amorphous SiO2 of low density, one He atom, at one cell's lowest site, centred 3.08 Å from the nearest atom of the undisturbed glass, closest contact He to O 3.09 Å, at rest by r2SCAN+rVV10 (remark: the glass is a bond-switching model) => highest harmonic vibrational wavenumber of the guest in the rigid glass 100 cm-1, 2nd highest guest harmonic frequency in the frozen-host approximation 70 cm-1